Simulation summary

Task: estimate the r²SCAN result for an In atom (neighbours O at 2.05, 2.11, 2.13, 2.14 and 2.23 Å; nearest metal Zn at 2.94 Å; 4.37 Å from the defect) at an O vacancy holding one H (charge 0; as H on metal; the missing O was bonded to 2 In, 1 Ga and 1 Zn; nearest metals In at 1.9 Å, In at 2.5 Å, Zn at 2.6 Å, Ga at 2.9 Å and Zn at 3.4 Å) in underdense amorphous InGaZnO4 of density 4.75 g/cm³ (remark: not checked against measurements; a learned potential made the glass; it may ionize in a larger cell; this method's Ga and In couplings were 30 to 70% too small in two measured radicals; the isotropic part lacks core polarization; this form is never the stable one in HSE06).
Answer: isotropic hyperfine parameter a for In-115 146 MHz, smallest-magnitude principal value of the ¹¹⁵In hyperfine tensor 145 MHz, ¹¹⁵In hyperfine interaction along the principal axis of second-strongest coupling 146 MHz and ¹¹⁵In HFCC (largest-magnitude principal component) 148 MHz